Simulation summary

With GW (G₀W₀@PBE), we obtain for ordered Ge$_{0.5}$Si$_{0.5}$O$_{2}$ in P2$_{1}$2$_{1}$2 a calculated lowest direct bandgap of 5.739 eV.
Calculations on the tungsten molybdenum silicide W$_{2}$MoSi$_{6}$ in C2/m with MACE-MPA-0 (machine-learned potential) yield an isotropic shear modulus μ (Hill approximation) of 193.4 GPa and a Hill Young's modulus E$_{H}$ of 474.2 GPa.
With LAK, we obtain for the Fe-Co-Ni compound FeCo$_{2}$Ni in P$\bar{6}$m2 a magnetic moment per atom of 1.8 μB per atom.
Calculations on the zinc tin hydride ZnSnH$_{6}$ in Imma with GLLB-SC yield a directional harmonic mean hole mass ⟨1/m$_{h}$*⟩⁻¹ of 0.468 m₀.
With DFT (LDA), we obtain for the Pt-Au compound Pt$_{3}$Au in Pm$\bar{3}$m a DOS within ~0.2 eV of E$_{F}$ of 1.017 states/eV per atom.
With DFT (LDA), we obtain for ordered Ta$_{0.75}$Nb$_{0.25}$C in R$\bar{3}$m (-1.5% (0001) biaxial strain) a V/N of 11 Å³/atom.
With PET-MAD-S 1.6+D3(BJ) (machine-learned potential), we obtain for NaLiSe in P4/nmm an E$_{f}$ of -1.4 eV per atom.
With PET-MAD-S 1.6 (machine-learned potential), we obtain for ordered Sn$_{0.125}$Si$_{0.375}$Ge$_{0.5}$ in Cm (-0.8% (001) biaxial strain) an elastic strain energy of 1.315 meV per atom and an average in-plane stress (tensile positive) of -1.195 GPa.
With DFT (LDA), we obtain for Li2InCd in Fm-3m (at 2 GPa) a DOS within ~0.2 eV of E$_{F}$ of 0.255 states/eV per atom, an isotropic shear modulus μ (Hill approximation) of 34.10 GPa, a Hill Young's modulus E$_{H}$ of 85.15 GPa, a c$_{11}$ of 77.03 GPa, a c$_{12}$ of 46.13 GPa and a c$_{44}$ of 57.48 GPa.
Calculations on NbTaSi2 in P4/mmm with DFT-r2SCAN yield a Debye temperature from elastic constants of 390.3 K.
Calculations on MgFe3Ge2O8 in C2/m with PBE+U yield a magnetic moment per atom of 0.0 μB per atom.
Calculations on B4SbAs3 in P-43m with PBE+D3 yield a V/N of 15 Å³/atom.
Calculations on the Pd-Cu compound Pd$_{3}$Cu in Cmmm with PET-OMat-S (machine-learned potential) (remark: without LO-TO splitting) yield a highest optical phonon frequency at Γ of 241 cm^-1.
With DFT-PBEsol, we obtain for Sc2In2AlN5 in R3m (+1.6% biaxial strain in the (0001) plane) a conduction-band effective mass of 0.40 m₀.
In experiments on Ga2O3 (β, C2/m), the band gap is 4.85 eV (approximate). Calculations on CaIrO3-type Ga$_{2}$O$_{3}$ in Cmcm with DFT-PBEsol yield a calculated bandgap energy of 1.5 eV.
Experimentally, CoSi2 (Fm-3m) has a = 5.365 Å (fluorite, 298 K) and a density of 4.95 g/cm³ (cubic). Calculations on CaF2-type CoSi$_{2}$ with DFT-PBEsol yield a unit cell dimension a of 5.312 angstrom, a density of 5.100 g/cm3 and an average nearest-neighbor distance ⟨d$_{NN}$⟩ of 2.300 angstrom.
With DFT-PBE, we obtain for the scandium aluminum nitride Sc$_{2}$AlN$_{3}$ in Immm (constrained to the Sc$_{2}$GaN$_{3}$ lattice) an average nearest-neighbor distance ⟨d$_{NN}$⟩ of 2.172 angstrom and an average nearest-neighbor distance at the 6-coordinate Al site of 2.179 angstrom.
With DFT-PBE, we obtain for the Li-Pb compound Li$_{3}$Pb in Fm$\bar{3}$m (constrained to the Li$_{3}$Ga lattice) an average nearest-neighbor distance ⟨d$_{NN}$⟩ of 2.763 angstrom and an average nearest-neighbor distance at the 8-coordinate Pb site of 2.763 angstrom.
With DFT-PBEsol, we obtain for the Co-Ni-Pd-Zn compound Co$_{3}$Ni$_{3}$PdZn in P4mm (-1.5% biaxial strain parallel to (110), zero out-of-plane strain) an average nearest-neighbor distance ⟨d$_{NN}$⟩ of 2.432 angstrom, a min. Co–1NN distance of 2.390 angstrom and a first-shell Co bond distance (max.) of 2.592 angstrom.
With optB88-vdW, we obtain for cubic perovskite O$_{3}$PbTi a calculated bandgap energy of 1.6 eV.
With DFT-PBE, we obtain for Si3CGe2 in Imm2 (+2% uniaxial strain along [010]) a first-shell Ge bond distance (max.) of 2.437 angstrom and a strain averaged over the two transverse directions of -0.429 %.
With DFT-PBEsol, we obtain for BaGe$_{2}$O$_{7}$Sn in Imma a density of 6.582 g/cm3, an average nearest-neighbor distance ⟨d$_{NN}$⟩ of 1.977 angstrom, a unit cell dimension a of 6.713 angstrom, a length of lattice vector b of 7.253 angstrom, a lattice constant c of 10.64 angstrom and an average nearest-neighbor distance at the 2-coordinate Sn site of 1.966 angstrom.
Calculations on Ge$_{3}$N$_{4}$ in P31c (-2.4% (0001) biaxial strain) with DFT (LDA) yield a calculated bandgap energy of 3.3 eV.
Calculations on the magnesium cadmium zinc oxide Mg$_{2}$CdZnO$_{4}$ in P4/mmm (-1% (100) biaxial strain) with PW91 (remark: without LO-TO splitting) yield a highest optical phonon frequency at Γ of 570 cm^-1.